GGA-PBEsol predicts that calcium ferrite-type CaAl2O4 (space group Pnma, No. 62) (+3% biaxial strain in the (001) plane, other dimensions held) has a total energy per atom referenced to zero strain of 22.49 meV atom⁻¹ and a mean biaxial stress (tension positive) of 11.95 GPa.
HSE06 hybrid DFT predicts that GdMoO4 (space group I41/amd) (remark: doubtful: it includes the strain energy of another functional's geometry) has a ΔHf of -2.60 eV/atom.
HSE06 hybrid DFT predicts that CsBiH (space group C2/m, No. 12) has a calculated energy gap of 0.54 eV.
HSE06 hybrid DFT predicts that Cs2KSnOF5 (space group I4mm, No. 107) (-1.6% uniaxial strain along [110]) has an avg. transverse strain εT of 0.441 %.
GGA-PBEsol gives Cr2Co3Ir3 (space group Fmmm) (remark: doubtful) a lattice constant a of 7.140 Å, a unit-cell parameter b of 7.314 Å, a c of 7.343 Å, a density of 14.85 g/cm3, an average distance from each atom to its closest neighbor of 2.555 Å and a smallest first-neighbour distance of chromium of 2.555 Å.
r²SCAN+D3(BJ) predicts that AgAuS2 (space group C2/m) (+1.5% biaxial strain in the (010) plane) has a lattice constant a of 7.654 Å, a unit-cell parameter b of 3.495 Å, a c of 6.673 Å, a density of 7.484 g/cm3, an average distance from each atom to its closest neighbor of 2.389 Å and a smallest first-neighbour distance of gold of 2.372 Å.
r²SCAN0 gives K3Mg2F7 (space group I4/mmm, No. 139) a calculated direct band gap of 10.48 eV.
rigid-ion Morse (force field) gives BaCa5O6 (space group C2/m, No. 12) (+1.5% biaxial strain in the (001) plane) a total energy per atom referenced to zero strain of 3.031 meV atom⁻¹ and a mean biaxial stress (tension positive) of 2.173 GPa.
r2SCAN meta-GGA predicts that Zr2GeP3 (space group P-4m2) has a density of states N(E) averaged over approximately EF ± 0.2 eV of 0.297 states/eV per atom.
HSE06 hybrid DFT gives Na4AlGaF10 (space group C2/m, No. 12) (+5.4% shear strain between [100] and [010]) a calculated direct band gap of 8.251 eV and a median optical transition energy E_med of 18.14 eV.
HSE06+D3 gives Sn2PtS3Se3 (space group P3m1) (+0.5% uniaxial strain along [1-100]) an avg. transverse strain εT of -0.163 %.
SevenNet-l3i5 (machine-learned potential) gives Ti3Mo5 (space group Im-3m, No. 229) a polycrystalline shear modulus in the Voigt-Reuss-Hill approximation of 37.21 GPa, a Young's modulus (Voigt–Reuss–Hill average) of 105.4 GPa, a single-crystal elastic constant C11 of 267.0 GPa, a single-crystal elastic constant C12 of 182.7 GPa, a single-crystal elastic constant C44 of 34.24 GPa and a polycrystalline Poisson's ratio ν (Hill average) of 0.417.
PET-OMat-S (machine-learned potential) predicts that Co6Pt2SiGe3 (space group P3m1, No. 156) (remark: without LO-TO splitting) has a highest optical phonon frequency at Γ of 349 1/cm.
vdW-DF-cx predicts that Ge3SnC6 (space group R3m, No. 160) has a density of states N(E) averaged over approximately EF ± 0.2 eV of 0.124 states/eV per atom.
SevenNet-l3i5 (machine-learned potential) gives IrTl2BiO8 (space group Cmmm, No. 65) (remark: without LO-TO splitting) a highest optical phonon frequency at Γ of 658 1/cm.
N12 predicts that Sn3STe2 (space group Cm) has a ΔHf of -0.28 eV/atom.